DFT results

Formula, System, Theory, Remark, F–Ti bond length to the surface [Å], Vertical offset Δz from the highest non-H atom of the pre-adsorption surface [Å]
hydroxylated anatase TiO2 (001) facet with 4.7 singly coordinated OH groups per nm², "F atom (bonded to Ti of the surface; one of 2 alike) of reacted F2 (split into 2 × F (on Ti)), adsorbed at an areal density of 0.78/nm²", r2SCAN+rVV10, the real surface's full reconstruction is left out; other products may be lower, 1.77, 0.4